(101) surface of α-cristobalite SiO2 with a single-silanol density of 4.9 nm⁻², N atom (in C10H29N4Ta; bonded to 2 C and Ta) of reacted Ta(NtBu)(NMe2)3 (turned into C10H29N4Ta (with H2 from the slab, on O)), surface coverage 0.61 nm⁻² by r²SCAN+rVV10 (remark: other products may be lower) -> bond length N-C 1.45 Å, bond length N-Ta 2.00 Å, height above the adsorbate-free surface's top heavy atom 3.3 Å